{"compound": "hexagonal Co7V", "space_group": "P-6m2, no. 187", "method": "r2SCAN meta-GGA", "remark": "doubtful", "cell volume per atom [Å^3/atom]": 10.8}
{"compound": "Sr2Zn3Ga4Pb", "space_group": "P-4m2", "method": "PET-MAD-S 1.6 (machine-learned potential)", "cell volume per atom [Å^3/atom]": 21.9}
{"compound": "monoclinic Nb2Y2SiO9", "space_group": "C2/m, no. 12", "method": "SevenNet-0 (machine-learned potential)", "cell volume per atom [Å^3/atom]": 12.5}
{"compound": "rhombohedral Co3AlRu3", "space_group": "R3m, no. 160", "system": "-1.2% uniaxial deformation along [0001]", "method": "SevenNet-0 (machine-learned potential)", "remark": "not the ground state", "cell volume per atom [Å^3/atom]": 12.6}